Compound, Symmetry, System, Theory, Remark, Formation energy [eV]
Cd2ZnSeTe2, #119, "neutral antisite Te on the Se sublattice, 30-atom cell, from the pure elements", SCAN, doubtful: it includes the strain energy of another functional's geometry, 0.41
calcium lanthanum selenide (Ca3La5Se8), #166, "neutral Ca vacancy, 32-atom cell, from the pure elements", WC, doubtful: it includes the strain energy of another functional's geometry, 2.37
In2Ga3PSb4, #8, "neutral Ga vacancy (next to 3 P and 1 Sb), 30-atom cell, from the pure elements", HSE06, doubtful: it includes the strain energy of another functional's geometry, 3.21
Mg5Rh6Bi, C2/m, "neutral Mg vacancy (site 1 of 3), 36-atom cell, from the pure elements", PET-MAD-S 1.6 (machine-learned potential), -, 2.89
calcium magnesium ruthenium oxide (Ca2MgRuO6), #12, "neutral Ru vacancy, 40-atom cell, from the pure elements", r2SCAN, -, 11.29
intermetallic VNi2Al3, #123, "neutral Al vacancy (13-fold site), 24-atom cell, from the pure elements", vdW-DF2, -, 2.30
intermetallic MoCoNi2, #139, "neutral Co vacancy, 36-atom cell, from the pure elements", r2SCAN, -, 1.00
CaScAsO, #51, "neutral antisite As on the Sc sublattice, 32-atom cell, from the pure elements", r²SCAN+D3(BJ), -, 5.46
magnesium zinc oxide (Mg3Zn4O7), #44, "neutral O vacancy (site 3 of 4), 28-atom cell, from the pure elements", PBEsol, -, 4.29
magnesium cadmium sulfide (MgCd5S6), #146, "neutral S vacancy (site 3 of 4), 24-atom cell, from the pure elements", PBEsol, -, 2.77
chromium palladium telluride (CrPd14Te), #123, "neutral antisite Cr on the Pd sublattice (site 2 of 5), 32-atom cell, from the pure elements", HSE06, doubtful: it includes the strain energy of another functional's geometry, -0.84
Sc5CO5, #12, "neutral O vacancy (site 1 of 3), 33-atom cell, from the pure elements", LDA, doubtful: it includes the strain energy of another functional's geometry, 7.23
intermetallic CrNi14Ga, #123, "neutral Ni vacancy (site 1 of 5), 32-atom cell, from the pure elements", PET-OMat-S (machine-learned potential), -, 1.36
barium magnesium germanide (Ba2Mg6Ge3), #157, "neutral interstitial N, 33-atom cell, from the pure elements", PET-OMAD-S (machine-learned potential), -, -1.24
intermetallic MoRu4Al3, #139, "neutral Mo vacancy, 32-atom cell, from the pure elements", HSE06, doubtful: it includes the strain energy of another functional's geometry, 5.08
intermetallic ZrNi4Cu, #216, "neutral Cu vacancy, 24-atom cell, from the pure elements", PBEsol, -, 1.86
Ce5Fe2B6, R-3m, "neutral Ce vacancy (17-fold site), 52-atom cell, from the pure elements", PBEsol, doubtful: this method may have relaxed the cell to another structure than the given one, 2.13
In5Ga3TeSe7, #6, "neutral antisite Ga on the Se sublattice (site 4 of 7), 32-atom cell, from the pure elements", revTPSS, doubtful: it includes the strain energy of another functional's geometry, 2.74
intermetallic Ca2IrRh3, #166, "neutral Ir vacancy, 24-atom cell, from the pure elements", optB88-vdW, doubtful: it includes the strain energy of another functional's geometry, 1.48
calcium magnesium zinc oxide (CaMg6ZnO8), #123, "neutral Mg vacancy (site 1 of 3), 32-atom cell, from the pure elements", PBEsol, doubtful: it includes the strain energy of another functional's geometry, 8.79
Ni2GaGeO6, R3, "neutral Ni vacancy (site 1 of 2), 40-atom cell, from the pure elements", HSE06, doubtful: it includes the strain energy of another functional's geometry, 4.64
intermetallic Mg3Zn2Sn, #123, "neutral antisite Mg on the Sn sublattice, 54-atom cell, from the pure elements", vdW-DF3-opt1, doubtful: it includes the strain energy of another functional's geometry, 0.24
intermetallic CoAgCu5, #107, "neutral Cu vacancy (site 5 of 5), 35-atom cell, from the pure elements", r2SCAN, "doubtful: the cells may be in different spin or electronic states, so their differences needn't come from the stated change", 0.83
intermetallic Pt4Cu2Al9, #156, "neutral Pt vacancy (site 1 of 4), 45-atom cell, from the pure elements", PBEsol, -, 3.14